DFT results

When tetragonal SrMg2PtGa (space group No. 107) is calculated with PBEsol, the bulk resistivity × MFP, c direction is 11.95 10⁻¹⁶ Ω m².
When trigonal InGaTe (space group No. 156) (+2% uniaxial strain parallel to [0001]) is calculated with PET-OMAD-S (machine-learned potential), the min. optical phonon freq. at Γ (imag. as negative) is 70.79 cm^-1.
When orthorhombic LaZrGe (space group No. 69) is calculated with HSE06, the cell volume per atom is 25.5 A^3/atom.
When tetragonal LaNi2P2 (space group No. 139) (biaxial ε_∥ = -1%, (001) plane) is calculated with PBEsol, the D(E) averaged from about 0.2 eV below to about 0.2 eV above E_F is 0.369 states/eV per atom, the direction-averaged Drude plasma frequency is 3.924 eV, the free-carrier plasma energy in the ab plane is 3.750 eV, the intraband plasma energy for polarisation parallel to the c axis is 4.250 eV, the ⟨ρλ⟩ (orientational average) is 15.63 10⁻¹⁶ Ω m² and the bulk resistivity × MFP, basal plane is 17.39 10⁻¹⁶ Ω m².